Within GGA-PBE, NaLi3H4 (space group Pmmm) is found to have a mean clamped-ion dielectric constant of 3.826 and a static refractive index n(0) averaged over directions of 1.956.

Cd2SnZnO4 (space group Pm) (+2.4% biaxial strain in the (001) plane, other dimensions held) was studied in PBE+D3(BJ), where its E_strained − E_unstrained equals 10.13 meV atom⁻¹ and its average in-plane normal stress (+ tensile, − compressive) equals 4.454 GPa.

Within rev-vdW-DF2, Ge2Si (space group I-4m2) (+2% biaxial strain in the (110) plane, other dimensions held) (remark: doubtful: the gap is so narrow that the bands may be inverted) is found to have a hole effective mass mh* harmonically averaged over directions of 0.042 m_0.

Within r²SCAN, Al3V3N8 (space group Pm) (+0.5% biaxial strain in the (100) plane) is found to have a computed direct gap Eg,dir of 0.823 eV.

NiRu11 (space group #25) was studied in LDA, where its electronic density of states near the Fermi level (within about 0.4 eV) equals 0.951 states/eV per atom.

CdPbTi2 (space group #47) (-1.5% biaxial strain in the (001) plane) was studied in WC, where its electronic density of states near the Fermi level (within about 0.2 eV) equals 0.829 states/eV per atom, its mean Fermi velocity ⟨vF⟩ equals 3.073 10⁵ m/s, its E_strained − E_unstrained equals 5.540 meV atom⁻¹ and its average in-plane normal stress (+ tensile, − compressive) equals -3.079 GPa.

Mg2HfGeO6 (space group R3) was studied in LDA, where its effective mass of electrons equals 0.49 m_0.

Within PET-OMAD-S+D3(BJ) (machine-learned potential), demicheleite-(Br) (bismuth sulfobromide) (space group #62) (-3% biaxial strain in the (100) plane) is found to have an E_strained − E_unstrained of 11.24 meV atom⁻¹ and an average in-plane normal stress (+ tensile, − compressive) of -2.623 GPa.

ordered WS1.5Te0.5 (space group #31) was studied in r2SCAN+D3(BJ), where its heat of formation equals -0.7 eV/atom.

AsBInN (space group #160) was studied in GGA-PBEsol, where its lattice parameter a equals 3.455 angstrom, its lattice parameter c equals 17.20 angstrom, its volumetric mass density equals 6.014 g/cm³ and its average nearest-neighbour interatomic distance equals 1.834 angstrom.

Within vdW-DF-C09, HfZrO3Se (space group Pmm2) is found to have an effective mass of electrons of 0.48 m_0.

Ba3SrTe4 (space group Pm-3m) (+2% uniaxial strain along [110], other dimensions held) was studied in LDA, where its computed direct gap Eg,dir equals 1.797 eV.